According to r²SCAN, Fe5Pt6Ge (Immm) has a logarithmic derivative of the magnetic moment with respect to volume of 0.34 and a modulus of hydrostatic compression of 212 GPa.

At the r²SCAN level, FeIr2 (Cmcm) shows a logarithmic derivative of the magnetic moment with respect to volume of 1.01 and a modulus of hydrostatic compression of 280 GPa.

At the r²SCAN level, Ti4GaSb (P4/mcc, no. 124) shows a logarithmic derivative of the magnetic moment with respect to volume of 3.89 and a modulus of hydrostatic compression of 110 GPa.

At the r2SCAN+rVV10 level, CrTa2Te2Se4 (Pc) shows a logarithmic derivative of the magnetic moment with respect to volume of 0.68 and a modulus of hydrostatic compression of 33.0 GPa.

At the r²SCAN level, Fe3B2 (Immm, no. 71) shows a logarithmic derivative of the magnetic moment with respect to volume of 0.93 and a modulus of hydrostatic compression of 221 GPa.

According to r2SCAN+rVV10, Ta2NbTe2Se4 (P3m1, no. 156) has a logarithmic derivative of the magnetic moment with respect to volume of 0.53 and a modulus of hydrostatic compression of 30.9 GPa.

According to r²SCAN, FeGa2Al6 (P-62m, no. 189) has a logarithmic derivative of the magnetic moment with respect to volume of 2.90 and a modulus of hydrostatic compression of 87.2 GPa.

At the r2SCAN+rVV10 level, InCr2Te4 (Fd-3m, no. 227) shows a logarithmic derivative of the magnetic moment with respect to volume of 0.48 and a modulus of hydrostatic compression of 52.4 GPa.

According to r²SCAN, ordered Hf1.5Ti0.5Ru (P4/mmm, no. 123) has a logarithmic derivative of the magnetic moment with respect to volume of 0.41 and a modulus of hydrostatic compression of 152 GPa.

According to r²SCAN, YbAgGe (P-62m, no. 189) has a logarithmic derivative of the magnetic moment with respect to volume of -0.90 and a modulus of hydrostatic compression of 76.0 GPa.

According to r²SCAN, FeRu5Ga4 (P4/mmm, no. 123) has a logarithmic derivative of the magnetic moment with respect to volume of 1.09 and a modulus of hydrostatic compression of 228 GPa.

According to r²SCAN, La2MnGe4 (Amm2, no. 38) has a logarithmic derivative of the magnetic moment with respect to volume of 0.45 and a modulus of hydrostatic compression of 70.2 GPa.

At the r²SCAN level, Co4NiRhIr2 (P4/mmm, no. 123) shows a logarithmic derivative of the magnetic moment with respect to volume of 0.46 and a modulus of hydrostatic compression of 236 GPa.

At the r²SCAN level, Fe2Co3 (I4/mmm, no. 139) shows a logarithmic derivative of the magnetic moment with respect to volume of 0.40 and a modulus of hydrostatic compression of 202 GPa.

At the r²SCAN level, Ti2Co3Sn2 (R3m) shows a logarithmic derivative of the magnetic moment with respect to volume of 3.88 and a modulus of hydrostatic compression of 149 GPa.

At the r²SCAN level, FeRuIr2 (P4/mmm, no. 123) shows a logarithmic derivative of the magnetic moment with respect to volume of 0.89 and a modulus of hydrostatic compression of 293 GPa.